DFT results

| Crystal | Space group | Case | Functional | Remark | Result |
|---|---|---|---|---|---|
| Dy3Sb2Se | #71 | - | RPBE | +0.48 eV on another face | adsorption energy of H by RPBE 0.16 eV |
| Ta2ReOs (110) surface | #225 | - | RPBE | - | adsorption energy of H by RPBE -0.875 eV |
| La2Co3 (010) surface | #64 | - | RPBE | - | adsorption energy of H by RPBE -0.51 eV; adsorption energy of OH by RPBE -1.88 eV; adsorption energy of H less that of OH by RPBE 1.37 eV |
| Zr3ZnO (130) surface | #63 | - | RPBE | - | adsorption energy of H by RPBE -0.952 eV |
| Nb2S | C2/m | (001) surface | RPBE | - | adsorption energy of H by RPBE -0.12 eV; adsorption energy of OH by RPBE -0.73 eV; adsorption energy of H less that of OH by RPBE 0.61 eV |
| Fe5Co4 (110) surface | #139 | - | RPBE | - | adsorption energy of H by RPBE -0.46 eV; adsorption energy of S by RPBE -2.02 eV; adsorption energy of H less that of S by RPBE 1.56 eV |
| Ta3SiC (130) surface | #63 | - | RPBE | - | adsorption energy of H by RPBE -0.72 eV; adsorption energy of NH2 by RPBE -0.62 eV; adsorption energy of H less that of NH2 by RPBE -0.10 eV |
| stannite Cu2CdSnTe4 (001) surface | - | - | RPBE | relaxed again to a volume 9% larger than its try's | adsorption energy of H by RPBE 1.02 eV |